Q: What does PBE give for Sn3Si7C2 in No. 156 (remark: doubtful: it includes the strain energy of another functional's geometry)?
A: The formation energy is 0.79 eV/atom.